First-principles data

compound  space group  case  functional  remark  highest spin magnetic moment among all atomic sites [μB]
strontium calcium selenide SrCa5Se6  No. 12  As_Se center (site 1 of 2), 1 of 18 replaced  HLE17  doubtful: differences from other cells or methods may come from unequal k-meshes, smearings or other settings  0.383
vanadium niobium molybdenum sulfide V2NbMoS8  No. 44  -  HSE06+D3(BJ)  -  1.163